Computed values

According to r2SCAN+rVV10, HfCl4 adsorbed on amorphous WO<sub>3</sub> with 4.1 × 10¹⁴ OH/cm² (model of W native oxide) (surface cell area 1.46 nm²) (remark: one patch of a glass that a learned potential made) has a shortest distance from the molecule's Hf to the surface's O of 2.19 Å, a shortest distance from the molecule's Cl to the surface's H of 1.98 Å, an elongation of the molecule's most stretched Hf-Cl bond on adsorption of 7 % and a net Bader charge of the adsorbed molecule of 0.00 e. At the r2SCAN+rVV10 level, HfCl4 adsorbed on dimerized Si(100)-(2×1) slab bearing one OH per dimer along one side of the row and one H per dimer along the other (surface cell area 1.18 nm²) shows a shortest distance from the molecule's Hf to the surface's O of 2.37 Å, a shortest distance from the molecule's Cl to the surface's H of 2.44 Å and an elongation of the molecule's most stretched Hf-Cl bond on adsorption of 5 %.